Calculated properties

formula; symmetry; observed; method; result
Al4Si; I4/m; -; r²SCAN; energy of formation 0.12 eV per atom
CdSe; P63mc; CdSe (wurtzite, P63mc): hole mass 0.63 m_e (density-of-states, valence band v1); r2SCAN+rVV10, averaged at 300 K; mean hole mass 1.13 mₑ